| formula | space group | system | functional | result |
|---|---|---|---|---|
| Nb4Ag | I4/m | - | r²SCAN+SOC | N(E) within ~0.2 eV of E_F 0.837 states/eV per atom |
| Ga2TeSe | P3m1, trigonal | P3m1 ordered phase, 33% dissimilar pairs | rev-vdW-DF2 | relative energy vs. the P-6m2 ordering with 33% heteroatomic pairs 0.910 meV atom⁻¹ |
| Cs2ScAgH6 (cesium scandium silver hydride) | Fm-3m, cubic | - | rev-vdW-DF2 | computed direct band gap 2.078 eV |
| MgZrPd2 intermetallic | P63/mmc, hexagonal | - | r²SCAN | formation energy from the elements -0.67 eV per atom |